First-principles data

Formula  Space group  Case  Method  Remark  Result
breaking of the Si–O bond by an aqueous F⁻ ion in a SiF<sub>3</sub>-OSi(NH<sub>2</sub>)<sub>3</sub> cluster representing silicon oxynitride  -  explicit solvation by 3 further H2O, 1 mol dm⁻³ etchant, by an associative mechanism  ωB97M-V/C-PCM//B3LYP-D4  this method missed its lab check  Gibbs free energy barrier at 25 °C (largest rise from the reactants or any preceding minimum) 53.9 kJ mol⁻¹; log10 of the pseudo-first-order Eyring rate constant per bond in s⁻¹ at 25 °C and 1 mol/L etchant 3.4
gaseous Hf(OSiCl(OSiH3)2)Cl3  -  -  ωB97X-D3(BJ)  -  permanent electric dipole moment (μ) 1.24 D
PF<sub>3</sub> adsorbed on NiAl(110) exposing both Al and Ni atoms  -  -  rev-vdW-DF2  this method missed its lab check  ΔE<sub>ads</sub> (negative for stable adsorption) -1.03 eV; formation energy w.r.t. HF(g) + PH<sub>3</sub>(g) + H<sub>2</sub>(g) -2.43 eV
4H-SiC  P63mc  Si on C's site next to interstitial O, 4H polytype, charge +2, C1 symmetry  RPBE at r2SCAN's lattice  -  average distance between the defect O atom and 3 neighboring Si atoms 1.749 Å; 2nd shortest Si–O bond length at the defect 1.773 Å
shorted Hf<sub>0.5</sub>Zr<sub>0.5</sub>O<sub>2</sub>-based FeCAP (Pca21 phase, (111) orientation) with Al(111) electrodes  -  6 cation layers, ordered alloy, fcc Al strained to match the film, abrupt interfaces, single domain, polarization referenced to cubic fluorite, layers numbered along the polarization direction  r2SCAN+rVV10  not checked against measurements  LDOS at E<sub>F</sub> (cation plane 1) 0.061 per eV per cation; LDOS at E<sub>F</sub> (cation plane 2) 0.0037 per eV per cation; LDOS at E<sub>F</sub> (cation plane 3) 0.00030 per eV per cation; LDOS at E<sub>F</sub> (cation plane 4) 0.00057 per eV per cation; LDOS at E<sub>F</sub> (cation plane 5) 0.0099 per eV per cation; LDOS at E<sub>F</sub> (cation plane 6) 0.17 per eV per cation
low-density a-InGaZnO<sub>4</sub> (ρ = 4.75 g/cm³)  -  O atom (bonded to 3 In and 1 Zn; 2.79 Å from the defect) at interstitial H (charge -1; as H on metal; nearest metals Ga at 1.7 Å, In at 2.0 Å, In at 2.4 Å, In at 3.2 Å and Ga at 3.4 Å)  r2SCAN  such values missed their lab check; a learned potential made the glass; usually not the lowest form at this charge  C_Q(¹⁷O) 1.38 MHz; EFG asymmetry parameter η 0.20
clean CoSi<sub>2</sub>(111) surface with Si–Co–Si trilayer termination  -  Cl atom (bonded to Si and Co of the surface) of reacted WCl5 (split into Cl2W (on Co and Si), 2 × Cl (on Si) and Cl (on Co and Si)), 0.91 nm⁻² coverage  RPBE ΔSCF on r2SCAN+rVV10 geometries  its lab check passed, but had no case like this; other products may be lower  Cl 2p3/2 core-level binding energy (CLBE, Fermi-level reference, aligned to one measured peak) 198.65 eV
atomic O adsorbed on bare bixbyite In2O3(111)  -  coverage 0.56 per nm²  r2SCAN+rVV10  a bond of the surface opens  length of the shortest adsorbate-to-surface O-In bond 2.06 Å; shortest bond length between adsorbate O and surface O 1.48 Å
gas-phase oxygen transfer Ru(PhEt) + N2O → RuO(PhEt) + N2  -  PhEt: ethylbenzene  PBE0-D3(BJ)//ωB97X-D3(BJ) (ωB97X-V for some structures)  the same calculation in ωB97M-V missed its lab check on activation energies; a lower saddle may exist  TS enthalpy at 298 K vs. separated reactants (triplet path, step 2 of 2) -65.3 kJ mol⁻¹
a-Si<sub>3</sub>N<sub>4</sub> surface bearing 4.3 NH<sub>2</sub> groups and 4.3 NH groups per nm²  -  reaction [C2H3O2]* + Hf(NMe2)4 → NMe2* + [C2H3O2]Hf(NMe2)3 (Hf(NMe2)4 = tetrakis(dimethylamido)hafnium) at a full inhibitor layer of acetic acid (bound by AcOH + NH2* → C2H3O2* + NH3; 4.3 per nm²), A = 1.16 nm², P = 10 Pa  transition-state theory on rev-vdW-DF2//r2SCAN+rVV10  not checked against measurements; an unconfirmed saddle; its edge-sharing tetrahedra may be unusually reactive; one patch of a glass that a learned potential made; the slab has a lower form; with estimated vibrations  log₁₀ of the net reaction rate per surface site (s⁻¹) at 150 °C, side reactions ignored -20.0; log₁₀ of the net reaction rate per surface site (s⁻¹) at 250 °C, side reactions ignored -17.4; log₁₀ of the net reaction rate per surface site (s⁻¹) at 350 °C, side reactions ignored -15.6
gas-phase reaction ZnMe2(NHMe2) → ZnMe2 + HNMe2  -  -  a collision-limit estimate on CCSD(T)//PBE0-D3(BJ)  not checked against measurements  upper-limit estimate of log10(k<sub>∞</sub> / s⁻¹) at T = 200 °C 12.0; upper-limit estimate of log10(k<sub>∞</sub> / s⁻¹) at T = 300 °C 12.9
pristine RuAl (110) facet  -  surface Ru atom (bonded to 6 Al and 4 Ru, and to Si of the adsorbate; level with the adsorbate-free surface's top heavy atom) beside intact adsorbed Si(OEt)4, 1.00 nm⁻² coverage  r2SCAN on r2SCAN+rVV10 geometries  at best metastable, as a reacted form is lower  ground-state Bader charge of Ru -1.72 e; Bader charge of Ru with the core hole (hole charge included) -1.66 e
reaction Ni(iPr-amd)2* → Ni(CH3CH(CH3)NC(CH2)NCH(CH3)CH3)(iPr-amd)* + H* on Si-terminated NiSi2(111)  -  iPr-amd: N,N'-diisopropylacetamidinate  harmonic transition-state theory on r2SCAN+rVV10//rev-vdW-DF2  the same calculation in rev-vdW-DF2 missed its lab check on barriers  log10 of the forward rate coefficient in s⁻¹ at 200 °C -5.3; log10 of the forward rate coefficient in s⁻¹ at 300 °C -2.1; log10 of the forward rate coefficient in s⁻¹ at 400 °C 0.2; log10 of the backward rate constant in site⁻¹ s⁻¹ at 300 °C and unit coverages -8.0; log10 of the fraction of gas-phase collisions with the surface that lead to reaction at 300 °C 0.0
gaseous AlH2(SH)⁺  -  doublet, cation of: dihydrido(sulfanyl)aluminium  ωB97X-D3(BJ)  -  Al–H distance (center to ligand) 1.555 Å; R_Al–S 2.393 Å; angle subtended at Al by two H atoms 146 deg; H–Al–S interatomic angle 107 deg
PtAl  P213  0.2 at.% excess Pt  PBEsol + dilute-defect thermodynamics  the same calculation in r2SCAN missed its lab check on diffusion in compounds  sum of effective vacancy formation energy and migration energy for diffusion via Al vacancies at 300 °C 2.14 eV; sum of effective vacancy formation energy and migration energy for diffusion via Pt vacancies at 300 °C 4.72 eV; Q<sub>eff</sub> (300 °C, Al antisite-vacancy pair, formation + migration) 8.57 eV; Q<sub>eff</sub> (300 °C, Pt antisite-vacancy pair, formation + migration) 2.00 eV; Q<sub>eff</sub> (300 °C, Al interstitial, formation + migration) 5.92 eV; Q<sub>eff</sub> (300 °C, Pt interstitial, formation + migration) 4.27 eV
amorphous In-Ga-Zn-O (In:Ga:Zn = 1:3:2)  -  O atom (neighbours Ga at 1.87 Å (which has 4 O), Ga at 1.91 Å (4 O), Zn at 2.04 Å (4 O)), undefected host, quenched structure no. 2, broadening width 1 eV, energies corrected to reproduce the experimental peak in ZnO  LAK with a full core hole on r2SCAN geometries  such values missed their lab check; a learned potential made the glass  rising-edge energy at 0.25 Mb in the O K-edge absorption spectrum 532.58 eV; O K-edge XAS intensity-weighted average energy (IWAE, 528–548 eV) 538.33 eV; O K-edge XAS peak position (1st of 3 peaks) 534.8 eV; energy of the 2nd of 3 maxima in the oxygen K-edge X-ray absorption spectrum 538.0 eV; O K-edge absorption peak energy (3rd of 3 peaks) 543.6 eV